Computed values

1. AlNbTiC (space group P-6m2), Cd-for-Al substitution (next to 6 Al and 6 Nb), sublattice concentration 1/8: PET-OMAD-S (machine-learned potential) substitutional energy 1.11 eV
2. RhTe2 (space group Pa-3), I-for-Te substitution, sublattice concentration 1/16: AM05 (remark: doubtful: it includes the strain energy of another functional's geometry) substitutional energy 0.78 eV
3. Ga2TeSe (space group P-6m2), Sb substituting for Te, 1 in 8: PBE+D3(BJ) substitutional energy 1.18 eV
4. Pt3S2Se4 (space group P3m1), Sb-for-S substitution (site 1 of 2), sublattice concentration 1/8: r2SCAN+D3(BJ) substitutional energy 0.30 eV
5. zinc-blende AlP (space group F-43m), As substituting for P, 1 in 16: MACE-MPA-0 (machine-learned potential) substitutional energy 0.29 eV
6. Rh2LiSi2 (space group P4/mbm), In-for-Si substitution, sublattice concentration 1/12: LDA (remark: doubtful: it includes the strain energy of another functional's geometry) substitutional energy 1.16 eV
7. ordered Cd0.4Zn0.6S0.8Se0.2 (space group Cm), P-for-S substitution (site 4 of 4), sublattice concentration 1/12: PET-OMat-S+D3(BJ) (machine-learned potential) substitutional energy 2.12 eV
8. ordered PbS0.4Se0.6 (space group C2/m), Al-for-Pb substitution (next to 3 S and 3 Se), sublattice concentration 1/15: PBEsol (remark: doubtful: it includes the strain energy of another functional's geometry) substitutional energy 0.20 eV